DFT results

With r²SCAN with semicore states, we obtain for an O atom (bonded to 4 Zn at 1.93 to 1.98 Å) in a-GaZnO (Ga:Zn = 1:2) (quenched structure 1, no defects) (remark: such values missed their lab check; a learned potential made the glass) a ¹⁷O NMR quadrupolar coupling parameter C_Q of 3.05 MHz.

With HSE06 ΔSCF on r²SCAN+rVV10 geometries, we obtain for a surface Si atom (bonded to 4 C; 0.6 Å below the surface's top heavy atom; one of 12 alike) of 4H-SiC(000-1) with a full monolayer of hydrogen atop the surface carbon atoms a Si 2p3/2 BE (vs. E_vac, one-point calibration to experiment) of 103.64 eV and a Si 2p3/2 BE shift from the substrate signal of 0.19 eV.

With collision-limit rate theory on r²SCAN-D4//ωB97X-D3(BJ), we obtain for the gas-phase protolysis AlCl3 + CH3OH → Al(CH3O)Cl2 + HCl (remark: the same calculation in ωB97M-V missed its lab check on rates; no saddle was found, and the real rate may be far lower; the pair may be trapped as a complex) an upper bound on log10(k_∞/cm³ molecule⁻¹ s⁻¹) at 100 °C of -11.6, an upper bound on log10(k_∞/cm³ molecule⁻¹ s⁻¹) at 200 °C of -11.1, an upper bound on log10(k_∞/cm³ molecule⁻¹ s⁻¹) at 300 °C of -10.9 and an upper bound on log10(k_∞/cm³ molecule⁻¹ s⁻¹) at 400 °C of -10.6.

With RPBE, we obtain for vacant O site near the boundary between non-crystalline Al2O3 and non-crystalline InGaZnO4 (6.4 Å into the amorphous InGaZnO4 from interface 1, total charge 0, reaction: the O vacancy + H2 → 2 H on its cations) (remark: one path at one site in one model; an end point may not be fully relaxed; the path dips below its end; not checked against measurements) an E_FS − E_IS of 0.95 eV.

With r²SCAN+rVV10//PBE0-D3(BJ), we obtain for the gas-phase reaction Al(EtCp)(CH3)2 → Al(CH3)3 + cyclo[C(CH2)CHCHCHCH] (remark: not checked against measurements) an enthalpy of reaction at 298 K of 158.5 kJ mol⁻¹.

Calculations on an O atom (bonded to 2 Ga and 1 Zn; 3.58 Å from the defect) at an O vacancy (charge +2; the missing O was bonded to 3 In and 1 Ga; nearest metals In at 2.0 Å, In at 2.2 Å, Ga at 2.8 Å, In at 2.8 Å and In at 3.5 Å) in a-InGaZnO4 obtained at a quenching rate of 270 K ps⁻¹ with DFT-r2SCAN (remark: such values missed their lab check; a learned potential made the glass; the structure isn't a minimum in HSE06; includes a lasting rearrangement of the glass) yield a ¹⁷O NMR quadrupolar coupling parameter C_Q of 4.40 MHz and a η_Q of 0.63.

Calculations on gaseous SnHMe2 (name: hydridodimethyltin) with CCSD(T)//ωB97X-D3(BJ) (remark: not checked against measurements) yield a vertical ionization energy of 7.53 eV, an ionization energy (adiabatic) of 6.71 eV, a VEA of 1.01 eV, an AEA of 1.66 eV and a vertical detachment energy of the anion of 2.07 eV.

Calculations on the product complex of the gas-phase ligand exchange Cu(acac)2 + AlCl3 → Cu(acac)Cl + Al(acac)Cl2 (doublet; acac: acetylacetonate) with ωB97X-D3(BJ) yield a spin density summed over the first reactant's atoms of 0.79.

With rev-vdW-DF2, we obtain for CH2CCHCH adsorbed on Ru(10-15) (remark: this method missed its lab check) a ΔE_form (ref. CH4(g) and H2(g)) of 2.80 eV.

With DFT-PBEsol, we obtain for the band of the O-H stretch of OH bonded to Si (2 modes per cell) at the reacting site before the step O-H* + SiH2I2 → O-SiH2I* + HI on SiO2(101) (α-cristobalite, 4.9 single silanols/nm²) (cell covering 1.6 square nanometres) (remark: not checked against measurements; rough, from few k-points) an I_IR per cell (in-plane, x + y) of 790 km/mol.

With harmonic transition-state theory on optB88-vdW//rev-vdW-DF2, we obtain for the reaction Mo(NH)(OH)Cl2* → Mo(NH)Cl2* + OH* on Mo/N-terminated β-Mo2N(001) (remark: the same calculation in rev-vdW-DF2 missed its lab check on barriers; the program warned about an electronic state) a log10 of the forward rate constant in s⁻¹ at 200 °C of 1.3, a log10 of the forward rate constant in s⁻¹ at 300 °C of 3.4, a log10 of the forward rate constant in s⁻¹ at 400 °C of 4.9 and a 300 °C reverse rate constant per site at unit coverages, log10(k/s⁻¹) of 9.3.

Calculations on the Σ11 (332)[1-10] symmetric tilt grain boundary in rock-salt TaC with PBEsol + spin-orbit coupling + Landauer transport (remark: the same calculation in r2SCAN missed its lab check on pure metals' clean boundaries; a lower structure may exist) yield an areal resistance of 1.85 fΩ m², a mean electron reflection probability of 67.6 % and a G/A (Landauer) of 0.3646 ×10¹⁵ S/m².